{"compound": "ordered Sn0.25Ge0.75", "space_group": "P3m1, trigonal", "system": "V_{Sn} (q = 0) center (site 2 of 2), 32-site supercell, μ_Ge at the Ge-rich limit", "method": "DFT (PBE)", "remark": "doubtful: it includes the strain energy of another functional's geometry", "formation energy [eV]": 0.0}
{"compound": "Ti3Sn", "space_group": "Pm-3m", "system": "neutral Ti-on-Sn antisite, 32-atom cell, Sn-rich", "method": "PET-OMat-S (machine-learned potential)", "formation energy [eV]": 1.4}
{"compound": "ordered Sn0.5Ge0.5", "space_group": "P-3m1, trigonal", "system": "B_{i} (q = 0) center, 36-site supercell, μ_Ge at the Ge-rich limit", "method": "DFT (r2SCAN)", "remark": "doubtful: it includes the strain energy of another functional's geometry", "formation energy [eV]": 0.9}
{"compound": "Cu2GaBSe4", "space_group": "I-4, tetragonal", "system": "Se_{i} (q = 0) center, 32-atom supercell, elemental reference states", "method": "DFT (PBEsol)", "formation energy [eV]": 2.5}
{"compound": "ordered Sc0.75In0.25N", "space_group": "P4/mmm, tetragonal", "system": "V_{N} (q = 0) center (next to 6 Sc), 32-atom supercell, elemental reference states", "method": "PET-OMat-S (machine-learned potential)", "formation energy [eV]": 3.8}
{"compound": "LaNi2P2", "space_group": "I4/mmm, tetragonal", "system": "V_{Ni} (q = 0) center, 25-atom supercell, elemental reference states", "method": "rSCAN", "remark": "doubtful: it includes the strain energy of another functional's geometry", "formation energy [eV]": 0.8}
{"compound": "WSSe", "space_group": "P3m1, trigonal", "system": "V_{S} (q = 0) center (site 4 of 4), 36-atom supercell, elemental reference states", "method": "PBE+D3(BJ)", "formation energy [eV]": 3.6}
{"compound": "WO3", "space_group": "Pm-3m, cubic", "system": "Ar_{i} (q = 0) center, 32-site supercell, μ_O at the O-rich limit", "method": "DFT (r2SCAN)", "formation energy [eV]": 1.9}